At the DFT-HSE06 level, a copper dopant on a gallium site in hexagonal gallium mononitride (charge -1, spin 1/2, about Cs symmetry, nucleus: Ga with 4 N at 1.92 to 1.97 Å, 3.14 Å from the atom with the most spin, mean of 2 alike) shows a ⁶⁹Ga quadrupolar coupling constant C_Q of -9.58 MHz, an EFG asymmetry (V_xx − V_yy)/V_zz of 0.83, an integrated spin magnetization in the atom's Voronoi volume of 0.001 electrons, a s-projected spin magnetization within the atom's PAW sphere of -0.001 electrons, a p-projected spin magnetization within the atom's PAW sphere of -0.001 electrons and a N_d↑ − N_d↓ in the atom's PAW sphere of 0.002 electrons.
At the PBEsol on HSE06 geometries level, a copper dopant on a gallium site in β-gallium sesquioxide [C2/m, monoclinic] (charge +1, spin 3/2, on the Ga site with 6 O at a mean 2.00 Å, about Cs symmetry, nucleus: Ga with 4 O at 1.81 to 1.93 Å, 3.48 Å from the atom with the most spin, mean of 2 alike) (remark: not a gapped ground state in this method) shows a ⁶⁹Ga quadrupolar coupling constant C_Q of 30.9 MHz and an integrated spin magnetization in the atom's Voronoi volume of 0.000 electrons.
According to DFT-HSE06, a vacancy of Ga in InGaZnO4 [P2/m] (Ga and Zn ordered in rows, charge -2, spin 1/2, about Cs symmetry, nucleus: Ga with 5 O at 1.82 to 2.18 Å, 3.92 Å from the atom with the most spin, mean of 2 alike) (remark: this charge is never the stable one; a lower, rearranged state exists; the state is in doubt) has a ⁶⁹Ga quadrupolar coupling constant C_Q of -15.9 MHz, an EFG asymmetry (V_xx − V_yy)/V_zz of 0.74, an integrated spin magnetization in the atom's Voronoi volume of 0.000 electrons and a N_d↑ − N_d↓ in the atom's PAW sphere of 0.001 electrons.